[r²SCAN+rVV10] pristine Mo(110), surface Mo atom (bonded to 10 Mo, and to O of the adsorbate; 0.1 Å above the adsorbate-free surface's top heavy atom; one of 3 alike) beside reacted RuO4 (split into ORu (on Mo) and 3 × O (on Mo)), adsorbate coverage of 0.89 per nm² (remark: other products may be lower): Mo-Mo bond length (min) = 2.66 Å, largest bonded Mo–Mo distance = 3.24 Å, r(Mo_surf–O_ads) = 2.01 Å